Calculated properties

HSE06 (partly with r²SCAN force constants) + T-matrix and Boltzmann transport gives a zinc-for-gallium substitution (Zn_{Ga}) in zinc-blende AsGa (F-43m, cubic) (defect charge -1, carrier-phonon scattering not included) (remark: the same calculation in r2SCAN missed its lab check on dopants that give free carriers; the defect's scattering is probably a little low; the change in the bonds probably reaches beyond the atoms calculated) a threshold defect concentration (lowering the lattice thermal conductivity at 300 K by 10%) of 8.2e+19 cm⁻³. r²SCAN + T-matrix and Boltzmann transport predicts that a tungsten-for-indium substitution (W_{In}) in zinc-blende InP (+1 charge state with 2 unpaired e⁻, excluding scattering by free carriers) (remark: this method missed its lab check on dopants that give free carriers; the defect's scattering is probably a little low; leaves out scattering by the defect's spin or reorientation) has a threshold defect concentration (lowering the lattice thermal conductivity at 300 K by 10%) of 9.5e+18 cm⁻³ and a threshold defect concentration (lowering the lattice thermal conductivity at 300 K by 50%) of 1.3e+20 cm⁻³. PBEsol (partly with r²SCAN force constants) + T-matrix and Boltzmann transport gives a boron interstitial defect (B_{i}) in 3C-CSi (defect charge +3, carrier-phonon scattering not included) (remark: the same calculation in r2SCAN missed its lab check on dopants that give free carriers; the defect's scattering is probably a little low; may not be converged in the phonon mesh) a threshold defect concentration (lowering the lattice thermal conductivity at 300 K by 10%) of 1.3e+19 cm⁻³ and a threshold defect concentration (lowering the lattice thermal conductivity at 300 K by 50%) of 3.9e+20 cm⁻³. r²SCAN + T-matrix and Boltzmann transport gives a substitutional chlorine atom (Cl_{C}) in cubic diamond (C) (defect charge +2, spin moment 1 μB, phonon-electron scattering not included) (remark: this method missed its lab check on dopants that give free carriers; leaves out scattering by the defect's spin or reorientation) a threshold defect concentration (lowering the lattice thermal conductivity at 300 K by 10%) of 1.2e+18 cm⁻³ and a threshold defect concentration (lowering the lattice thermal conductivity at 300 K by 50%) of 1.7e+19 cm⁻³. r²SCAN + T-matrix and Boltzmann transport gives a niobium-for-silicon substitution (Nb_{Si}) in zinc-blende Ge0.5Si0.5 (F-43m, cubic) (ordered structure, charge state -1, 2 unpaired electrons, free-carrier scattering neglected) (remark: this method missed its lab check on dopants that give free carriers; leaves out scattering by the defect's spin or reorientation; the real, disordered material conducts heat much less well) a threshold defect concentration (lowering the lattice thermal conductivity at 300 K by 10%) of 1.5e+18 cm⁻³ and a threshold defect concentration (lowering the lattice thermal conductivity at 300 K by 50%) of 3.1e+19 cm⁻³. PBEsol (partly with r²SCAN force constants) + T-matrix and Boltzmann transport gives Li on Sn's site in rutile SnO2 (P42/mnm) (charge -3, no free-carrier scattering, averaged over directions) (remark: the same calculation in r2SCAN missed its lab check on dopants that give free carriers; the defect's scattering is probably a little low) a threshold defect concentration (lowering the lattice thermal conductivity at 300 K by 10%) of 1.7e+19 cm⁻³ and a threshold defect concentration (lowering the lattice thermal conductivity at 300 K by 50%) of 2.3e+20 cm⁻³. PBEsol (partly with r²SCAN force constants) + T-matrix and Boltzmann transport gives a hydrogen interstitial defect (H_{i}) in monoclinic HfO2 (P21/c, monoclinic) (q = -1, w/o free-carrier scattering, directional avg.) (remark: the same calculation in r2SCAN missed its lab check on dopants that give free carriers; the defect's scattering is probably a little low; the host's anharmonic force constants fit less well than usual) a threshold defect concentration (lowering the lattice thermal conductivity at 300 K by 10%) of 7.3e+19 cm⁻³. r²SCAN + T-matrix and Boltzmann transport gives a sulfur-for-oxygen substitution (S_{O}) in alpha-Al2O3 (direction-averaged value for charge-neutral defects) (remark: this method missed its lab check) a threshold defect concentration (lowering the lattice thermal conductivity at 300 K by 10%) of 5.9e+19 cm⁻³. PBEsol (partly with r²SCAN force constants) + T-matrix and Boltzmann transport gives Au on Ga's site in ZnInGaO4 (R3m) (ordered model, neutral, averaged over directions) (remark: the same calculation in r2SCAN missed its lab check; the real, disordered material conducts heat much less well) a threshold defect concentration (lowering the lattice thermal conductivity at 300 K by 10%) of 1.6e+19 cm⁻³ and a threshold defect concentration (lowering the lattice thermal conductivity at 300 K by 50%) of 3.3e+20 cm⁻³. PBEsol (partly with r²SCAN force constants) + T-matrix and Boltzmann transport gives Cr on B's site in cubic BAs (F-43m) (neutral, 3 unpaired electrons) (remark: the same calculation in r2SCAN missed its lab check; leaves out scattering by the defect's spin or reorientation; from a small supercell, whose images affect the defect strongly; rough, as an atom is too loosely held to be harmonic) a threshold defect concentration (lowering the lattice thermal conductivity at 300 K by 10%) of 3.1e+17 cm⁻³ and a threshold defect concentration (lowering the lattice thermal conductivity at 300 K by 50%) of 3.7e+18 cm⁻³. r²SCAN + T-matrix and Boltzmann transport predicts that a tungsten-for-gallium substitution (W_{Ga}) in 3C-GaP (defect charge -1, carrier-phonon scattering not included) (remark: this method missed its lab check on dopants that give free carriers; the defect's scattering is probably a little low) has a threshold defect concentration (lowering the lattice thermal conductivity at 300 K by 10%) of 3.2e+18 cm⁻³ and a threshold defect concentration (lowering the lattice thermal conductivity at 300 K by 50%) of 5.1e+19 cm⁻³. HSE06 (partly with r²SCAN force constants) + T-matrix and Boltzmann transport gives an arsenic-for-oxygen substitution (As_{O}) in monoclinic Ga2O3 (3-fold O site (2 tetrahedral Ga neighbors), q = +1, without phonon–carrier scattering, isotropic average) (remark: the same calculation in r2SCAN missed its lab check on dopants that give free carriers; the defect's scattering is probably a little low) a threshold defect concentration (lowering the lattice thermal conductivity at 300 K by 10%) of 3.1e+19 cm⁻³ and a threshold defect concentration (lowering the lattice thermal conductivity at 300 K by 50%) of 5.9e+20 cm⁻³.